[DFT (PBEsol)] Pt3Se8Zr, ultrathin sheet (remark: doubtful: the cell and its end members may not have kept one structure): mixing enthalpy ΔH_mix with respect to PtSe2 and ZrSe2 in the same 2D structure = 83.99 meV per atom